{"compound": "Ba₂Cu₂In", "space_group": "No. 65", "method": "r²SCAN", "modulus of the copper nuclear quadrupole coupling e²Qq/h [MHz]": 29.0, "position of the highest-frequency peak in the copper NQR spectrum [MHz]": 14.5, "EFG V_zz (In) [×10²¹ V/m²]": -3.82, "In quadrupolar asymmetry parameter η_Q": 0.63, "modulus of the indium nuclear quadrupole coupling e²Qq/h [MHz]": 71.3, "position of the highest-frequency peak in the indium NQR spectrum [MHz]": 11.5}
{"compound": "KLaP₂S₆", "space_group": "No. 14", "method": "r²SCAN", "distance to the convex hull [meV per atom]": 0.0, "atomization energy per atom [eV/atom]": 4.13, "calculated density [g/cm³]": 2.89}